Q: What does r2SCAN+rVV10 give for orthorhombic Pt2BaRb2Te4 (Immm, No. 71)?
A: The average volume per atom is 33 Å3/atom.